DFT results

crystal & case & theory & remark & result \\
\hline
the aqueous equilibrium [Ni(C2H7O7P2)(H2O)5]⁺ ⇌ [Ni(C2H6O7P2)(H2O)4] + H2O + H⁺ & ligand, in any protonation state: 1-hydroxyethane-1,1-diphosphonate & ωB97M-V/SMD//B3LYP-D4 with 12 explicit outer waters & this method missed its lab check; the method's mean absolute error on like measurements is 1.6 log units & acid dissociation constant (pKa) at 25 °C -1.3; Δ$_r$G⦵(25 °C) -7.2 kJ mol⁻¹ \\
acid dissociation [Fe(C$_6$H$_5$N$_3$)(H$_2$O)$_5$]²⁺ ⇌ [Fe(C$_6$H$_4$N$_3$)(H$_2$O)$_5$]⁺ + H⁺ in water & ligand, in any protonation state: benzotriazole & ωB97M-V/C-PCM//B3LYP-D4 with no outer waters and a literature proton hydration energy & the same calculation in ωB97M-V/SMD missed its lab check & acid dissociation constant (pKa) at 25 °C 2.5 \\